Within DFT-r2SCAN, orthorhombic Pd$_{2}$W in Immm, #71 (remark: doubtful) is found to have an electron-phonon coupling strength λ of 0.437 and an electron mean free path λ (300 K) of 7.228 nm.
monoclinic BGa$_{2}$InPSb$_{3}$ in Cm, #8 (ε$_{biax}$ = +2% in the (010) plane) was studied in SOGGA, where its lowest optical phonon frequency at Γ (imaginary shown as negative) equals 33.71 1/cm.